When SrMg2PtAu (I4mm) is calculated with DFT (r2SCAN), the ε2^inter(3 eV) is 7.3 and the ε2^inter(5 eV) is 3.0. We ran DFT (r2SCAN) on MgZn4 (Cmcm) and found that its ε2^inter(3 eV) is 8.6 and its ε2^inter(5 eV) is 1.4. When tetragonal Hf4 Ir5 Zn1 (P4/mmm, no. 123) is calculated with DFT (r2SCAN), the ε2^inter(3 eV) is 15 and the ε2^inter(5 eV) is 14. When monoclinic Be1 H4 Yb1 (C2/c, no. 15) is calculated with DFT (r2SCAN), the ε2^inter(0.5 eV) is 10, the ε2^inter(0.75 eV) is 12, the ε2^inter(1 eV) is 7.4, the ε2^inter(1.25 eV) is 5.0, the ε2^inter(1.5 eV) is 4.0 and the ε2^inter(2 eV) is 2.8.